r2SCAN meta-GGA gives Ti2CN [P4/mmm] a wavelength (dip in reflectance) of 580 nm and a reflectance (dip in reflectance) of 31 %.
Experimentally, MnF2 (rutile, P42/mnm) has an ordered moment of 4.98 μB (for Mn, extrapolated to 0 K). r2SCAN+U predicts that cotunnite-type MnF2 [Pnma] has a largest spin moment within a sphere of 4.32 μB, a mean spin splitting in the top 1 eV of filled states of 0.009 eV, a mean spin splitting in the bottom 1 eV of empty states of 0.009 eV and a best other order less best altermagnet of 1.2 meV per magnetic atom.
r2SCAN meta-GGA gives K3LiPb2O6 [C2/m] an electrons per atom (filled shells, K 3p) of 5.9, a band centre from the valence band top (filled shells, K 3p) of -11.91 eV, an electrons per atom (filled shells, Pb 6s) of 1.0, a band centre from the valence band top (filled shells, Pb 6s) of -6.15 eV, an electrons per atom (filled shells, Pb 6p) of 0.9 and a band centre from the valence band top (filled shells, Pb 6p) of -2.48 eV.
r2SCAN meta-GGA predicts that Ga2Pd2Mg7 [C2/m] has a quadrupole coupling size (Ga) of 17.3 MHz and a highest NQR line (Ga) of 9.20 MHz.